According to GGA-PBEsol, tetragonal ordered Ge0.5Si0.5S2 in I-4 (remark: without LO-TO splitting) has a highest zone-center phonon frequency of 523 cm-1.